[r²SCAN+U, scaled to measurement] Ca(BF4)2 (I41/acd, tetragonal): energy of Mn²⁺'s emission from r2SCAN+U = 2.49 eV